Computed values

With r2SCAN meta-GGA, we obtain for orthorhombic Tl3SnF5 (Cmcm) a calculated band gap Eg of 2.9 eV.

Calculations on trigonal MgSiF6 (P312) with DD-r²SCANH yield a calculated band gap Eg of 14.9 eV.

With r²SCAN+rVV10, we obtain for orthorhombic Tl2PtSe2 (Cmmm) a calculated band gap Eg of 0.0 eV.

Calculations on triclinic Mg2Hf3Ta2O13 (P-1) (spin-restricted) with HSE06 hybrid DFT yield a calculated band gap Eg of 4.4 eV.

With r2SCAN meta-GGA, we obtain for hexagonal Fe3GaAs (P-6m2) a calculated band gap Eg of 0.0 eV.

Calculations on Hf4TaNb3O18 (P1) with r²SCAN+rVV10 yield a calculated band gap Eg of 3.3 eV.

With DD-r²SCANH with spin-orbit coupling, we obtain for Rb2BaOsO6 (Fm-3m) a calculated band gap Eg of 3.1 eV.

Calculations on rhombohedral Ca5La4C (R3m) with DFT (PBE) yield a calculated band gap Eg of 0.0 eV.

With HSE06 hybrid DFT, we obtain for monoclinic RbNaP2O6 (C2) a calculated band gap Eg of 7.1 eV.

Calculations on tetragonal LuTaO4 (I41md) with r²SCANh yield a calculated band gap Eg of 4.8 eV.

With optB86b-vdW, we obtain for monoclinic LiOH·H2O (C2/m) a calculated band gap Eg of 4.0 eV.

With r²SCANh, we obtain for tetragonal BaC2 (I4/mmm) a calculated band gap Eg of 2.7 eV.

With HSE06 hybrid DFT, we obtain for Sr2SCl2 (P63mc) a calculated band gap Eg of 4.9 eV.

With r²SCAN+rVV10, we obtain for monoclinic CsAgCd3Te4 (Cm) (spin-restricted) a calculated band gap Eg of 1.0 eV.

With HSEsol, we obtain for trigonal AgSbSe2 (P-3m1) a calculated band gap Eg of 0.3 eV. Experimentally, AgSbSe2 (Fm-3m) has a band gap of 0.58 eV (298 K).

Calculations on tetragonal Sr5Au2O8 (I4/mmm) with r2SCAN meta-GGA yield a calculated band gap Eg of 1.7 eV.

With HSE06 hybrid DFT, we obtain for defect chalcopyrite CdGa2Se4 a calculated band gap Eg of 2.4 eV. As measured, CdGa2Se4 (I-4) has a band gap of 2.32 eV (defect chalcopyrite, direct, unpolarized optical absorption).

With HSE06 hybrid DFT, we obtain for LiI (Fm-3m) a calculated band gap Eg of 5.3 eV. In the lab, it shows a band gap of 6.0 eV.

With r²SCAN+rVV10, we obtain for Zn4TeS3 (I-42m) a calculated band gap Eg of 2.1 eV.

Calculations on tetragonal Mn4Os (I4/m) with r2SCAN meta-GGA yield a calculated band gap Eg of 0.0 eV.

With HSE06 hybrid DFT, we obtain for trigonal Cs2SnAs2O6 (P-3m1) a calculated band gap Eg of 3.8 eV.

With DFT (PBE), we obtain for orthorhombic Na2PtS2 (Cmc21) a calculated band gap Eg of 1.1 eV.

Calculations on KAlTiO4 (P63) with HSE06 hybrid DFT yield a calculated band gap Eg of 6.0 eV.

Calculations on tetragonal BaGeN2 (I-42d) with r²SCAN+rVV10 yield a calculated band gap Eg of 2.9 eV.